Calculated properties

a mean-field microkinetic model on rev-vdW-DF2 (worse than guessing on published processes) gives thermal ALD of HfSi on Si-terminated HfSi(210) (axes b < c < a) from Hf(CH3O)(MeCp)2(CH3), then SiH4, then H2 (doses: 10 Pa for 2 s then 100 Pa for 10 s then 100 Pa for 10 s, with 5 s purges) (remark: this model missed its lab check; the model has no sink for the precursor's carbon, so any that stays limits growth; no growth of HfSi, with solid SiC favoured; that may be false, as this functional puts deposition too far uphill) a net Hf GPC at 100 °C of 0.00 atoms/nm², a net Si GPC at 100 °C of 0.00 atoms/nm², a net Hf GPC at 200 °C of 0.00 atoms/nm², a net Si GPC at 200 °C of 0.00 atoms/nm², a net Hf GPC at 300 °C of 0.00 atoms/nm² and a net Si GPC at 300 °C of 0.00 atoms/nm².
r²SCAN ΔSCF on r²SCAN+rVV10 geometries predicts that a W atom (in F5W; bonded to 5 F, and to Pt of the surface) of the adsorbed product of the step WF6 → WF5* + F* on bare Pt(111) (coverage 0.94 per nm²) (remark: not checked against measurements; the program warned about the relaxation's electronic state; the product may have lower forms; less sure for a transition metal in a compound) has a work-function-corrected W 4f7/2 binding energy shift vs. W with 6 bonded F neighbours in WF6 vapour (Φ of the adsorbate-free surface added) of -5.37 eV, an initial-state W 4f7/2 binding energy shift (vs. W bound to 6 F in gaseous WF6, work function of the adsorbate-free surface added) of -1.33 eV and a final-state (FS) term of the W 4f7/2 CLS (ref. W bound to 6 F in WF6 gas, adsorbate-free surface WF added) of -4.04 eV.
DFT-HSE06 gives oxygen at an interstitial site near the junction of monoclinic-phase HfO2(001) and amorphous SiO2 (0.3 Å into the monoclinic HfO2 from interface 2, bonded to 2 Si at charge +2, bonded to 2 Si at charge -2) (remark: one site in one model; the defect moves or rebonds away from this site) a net spin magnetic moment in charge state 0 of 0.00 μB, a d(O–Si), shortest bond of the O atom, q = 0 of 1.606 Å and an IAO charge of the O atom, charge state 0 of -0.92 e.
DD-PBE0 gives hydrogen interstitial (H_i) in amorphous In-Si oxide with In:Si = 14:1 (model 4 (152 atoms/cell)) (remark: a learned potential made the glass; the activation energy is too high, to judge by measurements on In-Ga-Zn oxides) a migration energy for long-range transport measured from the global-minimum site, charge state +1 of 1.09 eV.
PW6B95-D3(BJ)//ωB97X-D3(BJ) gives the gas-phase abstraction Al(CH3CH(CH3)O)(CH3)2 + CF3 → Al(CH3C(CH3)O)(CH3)2 + CHF3 (remark: the same calculation in ωB97M-V missed its lab check on activation energies) a ΔH‡(298 K) relative to separated reactants on the doublet surface of -2.6 kJ mol⁻¹.
ωB97M-V/SMD//B3LYP-D4 with no outer waters predicts that [La(H2PO4)2(H2O)7]⁺(aq) (tricapped trigonal prismatic, singlet, ligand bound by 2 phosphoryl O, protonated at phosphoryl O ×4; ligand, in any protonation state: phosphate) has a La charge in Knizia's intrinsic atomic orbital scheme of 1.66 e, a ⟨q_IAO(H2PO4)⟩ per ligand of -0.69 e, an average H2O ligand charge (IAO) of 0.10 e and a highest IAO charge on any H atom of 0.440 e.
RPBE on r²SCAN+rVV10 geometries predicts that an MFM capacitor at V = 0 (film: Pca21 ZrO2 (001), both electrodes: W (110)) (8 cation planes thick, bcc W strained to fit the film, abrupt single-domain model, polarization counted from cubic fluorite, with 1/2 N added for each outermost cation at its top interface, polarized toward the top interface) (remark: the same calculation in HSE06 missed its lab check) has a conduction-band offset from the electrode Fermi level (P away from the interface) of 1.34 eV, an electron barrier height for polarization directed toward the interface of 1.29 eV, a depth of the valence-band maximum below the electrode Fermi level (P away from the interface) of 2.62 eV and a Φ_p (P pointing toward the interface) of 2.68 eV.
DFT-r2SCAN predicts that an In atom (bonded to 6 O; 2.26 Å from the defect) at an O vacancy holding one H (charge -1; as H on metal; the missing O was bonded to 1 In, 2 Ga and 1 Zn; nearest metals Ga at 1.7 Å, Zn at 2.1 Å, In at 2.3 Å, Ga at 2.6 Å and Ga at 3.4 Å) in In-Ga-Zn oxide (amorphous, 1:4:1 metal atomic ratio) (remark: such values missed their lab check, which had only other elements; a learned potential made the glass; metals trap two of the electrons, and in HSE06 such forms are almost never as stable as charge +1; includes a lasting rearrangement of the glass) has a ¹¹⁵In quadrupolar coupling constant C_Q of 150 MHz and an EFG tensor asymmetry of 0.64.
DFT-r2SCAN gives wurtzite AlN with Ca on 8.33% of the cation sites and Ti on 8.33% of the cation sites ((0001) film at +3% biaxial strain, one quasi-random Al40Ca4Ti4N48 cell, lowest unconstrained path found for polarization reversal in 48 formula units) (remark: not checked against measurements) a transition-state energy for polarization switching, relative to the initial polar state of 58.7 meV per formula unit.
HISS gives a defect pair of a substitutional Li impurity at the Zn site and a substitutional Al impurity at the Zn site in IGZO [P2/m, monoclinic] (no cation disorder, net spin moment per supercell 1 μB in charge state +1 and 0 μB in charge state 0) (remark: from an extrapolated curve; such values missed their lab check) a lattice relaxation energy in charge state +1, starting from the relaxed structure of charge state 0 of 1.55 eV and a Huang–Rhys factor on the q = +1 potential energy surface, starting from the q = 0 structure of 53.
r²SCAN+rVV10 predicts that Mg_3/m-HfO2(-111) (clean surface) (most stable 3D or vertical isomer) has a minimum Mg-Mg interatomic distance in the cluster of 2.87 Å, a d_min to surface O of 1.95 Å, a Hirshfeld net spin population N↑ − N↓ of the cluster of 0.2 μB and a cluster–support adhesion energy, E_adh (gas-phase cluster fixed in the adsorbed geometry as reference, positive for binding) of 2.99 eV.
r²SCAN+rVV10//rev-vdW-DF2 predicts that the reaction SiHCl3* → SiCl3* + H* on Si-terminated tetragonal MoSi2(112) precovered with 19.4 Mo per nm² (1.24 nm² cell) (remark: the same calculation in rev-vdW-DF2 missed its lab check on clean surfaces' barriers; the path may rise further; only an estimate, as no saddle converged; further bonds break past the saddle) has an apparent activation barrier, referenced to the gas-phase reactant of -1.06 eV.
rev-vdW-DF2 predicts that the transfer of one chlorine atom from SiH3Cl* to the surface, leaving SiH3*, on NiSi(111) (Ni/Si-terminated, 8.6 preadsorbed CO/nm²) (1.16 nm² surface supercell) (remark: this method missed its lab check on clean surfaces' barriers; the surface itself rearranges; the barrier may be too high, as the path starts above the reactants' lowest state; the layer rearranges into a higher form than its reference, and a lower one may exist) has a barrier height from the adsorbed reactant to the transition state of 2.05 eV.
DFT-r2SCAN gives a Si vacancy near the interface of Hf0.5Zr0.5O2/SiO2 on Si(001) (1.7 Å into the Si from interface 1, the upper (001) face of Si against SiO2, at a site bonded to 4 Si) (remark: one site in one model; one charge is only metastable; a nearby site is lower; a lower state of another sort isn't counted; includes a wider rearrangement of the stack; not converged with the cell's size; the same calculation in HSE06 missed its lab check) a 0/-2 CTL with respect to the VBM of Si of 1.12 eV and a -1/-2 CTL with respect to the VBM of Si of 1.20 eV.
PBEsol on HSE06 geometries gives a defect pair of the In vacancy and antisite P on the In sublattice in indium phosphide (charge 0, spin 1/2, about Cs symmetry, nucleus: In with 4 P at 2.55 to 2.58 Å, 2.55 Å from the atom with the most spin, mean of 2 alike) (remark: a lower, rearranged state exists; the isotropic part lacks core polarization) an A_iso(¹¹⁵In) of -65.4 MHz and an anisotropic ¹¹⁵In hyperfine interaction constant b (A∥ = a + 2b) of 3.09 MHz.
G0W0@r²SCAN + r²SCAN relaxation energies predicts that W on In's site in InAlP2 [P-4m2] (remark: spin-orbit coupling matters here, and is left out; less sure for a partly filled d or f shell; not converged with the cell's size; not checked against measurements) has a (0/−) level relative to the valence band maximum of 2.05 eV.
DFT-r2SCAN predicts that an O atom (bonded to 2 Ga and 1 Zn; 2.87 Å from the defect) at an O vacancy holding one H (charge +1; as H on metal; the missing O was bonded to 2 Ga and 1 Zn; nearest metals Ga at 1.7 Å, Zn at 2.0 Å, Ga at 2.5 Å, Zn at 2.9 Å and Ga at 3.1 Å) in amorphous GaZnO_x (Ga/Zn = 2/1) (remark: such values missed their lab check; a learned potential made the glass; includes a lasting rearrangement of the glass) has a nuclear quadrupole coupling constant C_Q of ¹⁷O of 4.68 MHz and an EFG tensor asymmetry of 0.46.
harmonic transition-state theory on RPBE//rev-vdW-DF2 gives the reaction HCOOH* → HCO* + OH* on Ru(0001) precovered with 1.3 dmbd per nm² (1.59 nm² cell, dmbd: 2,3-dimethylbutadiene) a 200 °C forward rate constant, log10(k/s⁻¹) of 6.6, a 300 °C forward rate constant, log10(k/s⁻¹) of 7.6 and a 400 °C forward rate constant, log10(k/s⁻¹) of 8.3.
DFT-r2SCAN gives Sn migration by the vacancy mechanism in HfC [Fm-3m] (on Hf's site, paired with a vacancy of Hf, rich limits set by the pure elements or spontaneous vacancies, ignoring other compounds) (remark: this method missed its lab check; a lower resting form isn't counted; a lower path may be missing; diffusion in real samples may be far faster) a Q with thermal equilibrium vacancies (Hf-rich limit) of 12.48 eV and a Q with thermal equilibrium vacancies (C-rich limit) of 11.03 eV.
r²SCAN on r²SCAN+rVV10 geometries gives a surface O atom (bonded to Si, and to Hf of the adsorbate; 0.3 Å below the adsorbate-free surface's top heavy atom) beside the adsorbed product of the step O-HfCl3* + AcOH → O-HfCl2(OAc)* + HCl (earlier: HfCl4 binds at O-H and loses Cl as HCl) on α-cristobalite SiO2(101) surface with 4.9 single silanol groups per nm² (adsorbate coverage of 0.61 per nm²) (remark: the product may have lower forms) an initial-state Bader charge of O (no core hole) of -1.44 e and an atoms-in-molecules (AIM) charge on O with the core vacancy present and its charge counted of -0.82 e.
PBEsol ΔSCF on r²SCAN geometries predicts that an O atom (bonded to 4 Zr at 2.07 to 2.43 Å; 3.7 Å into the amorphous ZrO2 from the electrode's outer plane) in a stack of a-ZrO2 between platinum (111) contacts (remark: atoms' shifts narrowly missed their lab check; one small model of the interface; the oxide's binding energies are probably too high) has a Fermi-level-referenced O 1s binding energy (calibrated with one measured line) of 530.21 eV.
rev-vdW-DF2 gives substitutional Ir at the Ta site 0.8 Å below the Si-terminated TaSi2(10-12) surface (remark: this method missed its lab check on pure metals) a reaction energy ΔE for host + Ir(s) → Ir-substituted host + Ta(s) of -0.18 eV and a solute segregation energy (zero at the corresponding site 4.2 Å deep, negative where this site is more stable) of -1.28 eV.
r²SCAN with semicore states gives a Ga atom (bonded to 4 O at 1.78 to 1.89 Å) (the higher in coupling of 2 such) in amorphous GaZnO_x (Ga/Zn = 1/1) (pristine structure from quench run 4) (remark: such values missed their lab check; a learned potential made the glass; the sign means little, as η is near 1) a NQCC C_Q for Ga-71 of 19.4 MHz.
r²SCAN with half a core hole predicts that the O atom (of those within 4 Å) whose 1s level changes most at an O vacancy (charge 0) in In-Ga-Zn oxide (amorphous, 2:1:1 metal atomic ratio) (remark: such values missed their lab check; a learned potential made the glass; some sites may ionize in a larger cell; some sites include a lasting rearrangement of the glass) has an O K-edge XAS centroid (528–548 eV, 1 eV broadening, calibrated to the measured ZnO peak, averaged over the 3 O sites bonded to 3 In) of 538.18 eV, a center of gravity of the O K-edge absorption between 528 and 548 eV, averaged over the 3 sites with 3 In and 1 Zn nearest neighbors (1 eV broadening, calibrated against the experimental ZnO peak) of 538.38 eV, an O K-edge XAS centroid (528–548 eV, 1 eV broadening, calibrated to the measured ZnO peak, averaged over the 3 O sites bonded to 4 In) of 538.33 eV, a center of gravity of the O K-edge absorption from 528 to 548 eV (mean of the 3 sites coordinated to 1 In, 1 Ga and 2 Zn, with 1 eV broadening, energy scale calibrated to the measured ZnO peak) of 538.85 eV, a mean shift of the O K-edge absorption onset relative to the same atom in the defect-free structure (33 sites) of -0.42 eV and a minimum signed shift among 33 sites of the O K-edge NEXAFS onset from that of the same atom in the defect-free cell of -1.35 eV.
DFT-r2SCAN predicts that Sb-site-doped InSb (F-43m) with 2.3×10²⁰ C atoms per cm³ (1.56% of that sublattice) (ordered neutral dopants, lattice constants fixed at pristine r2SCAN+rVV10 values) (remark: not checked against measurements) has a mean lattice strain Δa/a on cell relaxation of -0.380 %, a dopant-induced linear strain normalized to dopant density of -16.84 Å3 and a calculated bandgap variation arising from impurity-induced lattice strain alone of 0.069 eV.
PBEsol on HSE06 geometries predicts that a defect pair of a substitutional vanadium impurity at the Si site and a substitutional Sc impurity at the Si site in 4H-silicon carbide (4H polytype, charge -1, spin 1/2, on the quasi-cubic site of Si and the quasi-cubic site of Si, about C1 symmetry, nucleus: Si with 4 C at 1.82 to 1.89 Å, 3.14 Å from the atom with the most spin) has a spin density integrated over the atom's Voronoi cell of 0.014 electrons.
r²SCAN+rVV10 on rev-vdW-DF2 geometries predicts that an ordered monolayer of the carboxylic acid C5H10O2 (R-COOH → RCOO* + ½ H2, R = butyl) on Ni(111) (clean surface) (remark: this kind of calculation missed its lab check) has a coverage Γ of lowest E per molecule (tested at 3.85, 4.81 and 5.5) of 3.85 molecules/nm².
rev-vdW-DF2 predicts that an ordered monolayer of the thiol C6HF5S (R-SH → RS* + ½ H2, R = pentafluorophenyl) on clean NiAl(110) surface (2.89 molecules per square nanometre, with 1 in the computational cell) has an average number of molecule–surface bonds of 3 per molecule, a mean molecule–substrate sulfur–nickel bond distance of 2.29 Å and a d(S_mol–Al_surf) of 2.58 Å.
transition-state theory on HSE06//r²SCAN+rVV10 with r²SCAN+rVV10's prefactor gives a single indium atom supported on bare m-ZrO2(-111) (remark: the same calculation in r2SCAN+rVV10 missed its lab check on barriers) a k_hop per path along the easiest direction (T = 25 °C) of 4.1e+07 s⁻¹, a k_hop per path along the easiest direction (T = 100 °C) of 3.7e+08 s⁻¹, a k_hop per path along the easiest direction (T = 250 °C) of 4.6e+09 s⁻¹ and a k_hop per path along the easiest direction (T = 400 °C) of 1.8e+10 s⁻¹.
DFT-HSE06 gives an O vacancy near the a-Al2O3/ZnO(11-20) interface (a-Al2O3 side, 2.3 Å from interface 2, site with 3 Al nearest neighbors) (remark: one site in one model; one charge is only metastable; not converged with the cell's size; this method missed its lab check; includes rebonding) a defect transition level above the valence band of ZnO for charge 0 → +1, without lattice relaxation after the transition of 1.26 eV, an E_relax after vertical transition (0 → +1) of 1.39 eV and a ΔQ (+1/0) of 4.5 amu^½ Å.
DFT-r2SCAN predicts that Nb self-diffusion along the Σ5 (210)[001] symmetric tilt grain boundary in bcc Nb (remark: this method missed its lab check) has a [001] diffusion activation energy, migration plus any defect formation of 0.66 eV.
DFT-HSE06 predicts that a defect pair of the Ga vacancy and a substitutional Mn impurity at the Ga site in gallium nitride (lowest-energy structure taken separately for each charge) (remark: the spin is unsure; not checked against measurements) has a defect level E(0/-1) − E_v, hydrostatic strain with ΔV/V₀ = -1.5% of 1.447 eV, a defect level E(0/-1) − E_v, hydrostatic strain with ΔV/V₀ = +1.5% of 1.466 eV, a CTL (0/-1) referenced to the valence band edge, -2% in-plane biaxial strain on (001) of 1.451 eV, a CTL (0/-1) referenced to the valence band edge, +2% in-plane biaxial strain on (001) of 1.332 eV, a Fermi level above E_V at which the stable charge state changes between 0 and -1, for the lowest-energy defect orientation at -1% strain under uniaxial stress along [100] of 1.411 eV and a Fermi level above E_V at which the stable charge state changes between 0 and -1, for the lowest-energy defect orientation at +1% strain under uniaxial stress along [100] of 1.406 eV.